Computed values

| Compound | Space group | Case | Functional | Result |
|---|---|---|---|---|
| Cd4SSeTe2 | Cm | (010) surface, 8.8 Å film | DFT (PBEsol) | surface energy 0.26 J/m² |
| ordered Sn<sub>0.5</sub>Ge<sub>0.25</sub>Si<sub>0.25</sub> (11-20) | P3m1, trigonal | hydrogen-terminated film, 8.4 Å thick | r2SCAN meta-GGA | ionization potential 4.68 eV |